{"formula": "hydroxylated m-ZrO₂(1̄11) at a bridging OH coverage of 4.5 nm⁻²", "case": "surface O atom (bonded to 3 Zr, and to Zr of the adsorbate; 0.9 Å below the adsorbate-free surface's top heavy atom) beside the adsorbed product of the step O-Zr(C5H5)(NMe2)2* → O-Zr(C5H5)(NMeCH2)* + HNMe2 (earlier: ZrCp(NMe2)3 binds at O-H and loses NMe2 as HNMe2), surface coverage 0.75 nm⁻²", "xc": "r²SCAN+rVV10", "remark": "the product may have lower forms", "shortest bond length O-Zr [Å]": 2.18, "longest bond length O-Zr [Å]": 2.44, "bond length O-Zr (to the adsorbate) [Å]": 2.12}